| Formula | Symmetry | System | Functional | Remark | Energy of substitution [eV] |
|---|---|---|---|---|---|
| ordered Hf0.2Zr0.8Zn | P4/mmm | Ta_Hf, on 1 of 4 sublattice sites | vdW-DF2 | doubtful: it includes the strain energy of another functional's geometry | 0.93 |
| ZrWN2 | P-6m2 | Hf_Zr, on 1 of 8 sublattice sites | PET-OMat-S (machine-learned potential) | - | -0.16 |
| Ga3AlBAs5 | Imm2 | Be_Al, on 1 of 5 sublattice sites | r2SCAN+SOC | doubtful: it includes the strain energy of another functional's geometry | 0.86 |
| Nb5Al | C2/m | Sn_Al, on 1 of 4 sublattice sites | mBEEF | doubtful: it includes the strain energy of another functional's geometry | -0.06 |
| Ag2HgGeS3Te | Cm | Bi_Te, on 1 of 4 sublattice sites | DFT (LDA) | doubtful: it includes the strain energy of another functional's geometry | 0.80 |
| AgZnGa | P3m1 | Ge_Ga, on 1 of 9 sublattice sites | r2SCAN+SOC | doubtful | 0.48 |
| wurtzite ZnTe | - | Ag_Zn, on 1 of 18 sublattice sites | DFT (LDA) | - | 1.24 |
| Ba6Ga2O | P21/c | La_Ba (site 1 of 3), on 1 of 24 sublattice sites | DFT-PBEsol | - | -0.08 |
| Zr6CoSi2 | P31m | Pt substituting for Co, 1 in 6 | DFT-PBEsol | - | -1.23 |
| Ga7P2As2Sb3 | Cm | Ge_Sb (site 1 of 3), on 1 of 9 sublattice sites | DFT-PBEsol | - | 0.11 |
| YB6 | Pm-3m | Ba_Y, on 1 of 4 sublattice sites | WC | doubtful: it includes the strain energy of another functional's geometry | -0.12 |
| Rb2Cu2TiS4 | P42/mcm | Cd_Cu, on 1 of 8 sublattice sites | MACE-MPA-0 (machine-learned potential) | - | 0.43 |
| Pd13Te3 | Fd-3m | Cl_Te (site 2 of 2), on 1 of 6 sublattice sites | BEEF-vdW | doubtful: it includes the strain energy of another functional's geometry | 1.63 |
| Mg3FeAl9Si5 | P-62m | Zn_Al (3-fold site), on 1 of 18 sublattice sites | vdW-DF3-opt1 | doubtful: it includes the strain energy of another functional's geometry | 0.31 |
| YCo4Al | P-6m2 | Rh substituting for Co (6-fold site), 1 in 24 | DFT-PBEsol | - | -0.24 |
| Hf5Ti2C7 | C2/m | Si_C (site 2 of 4), on 1 of 21 sublattice sites | DFT-HSE06 | - | 3.47 |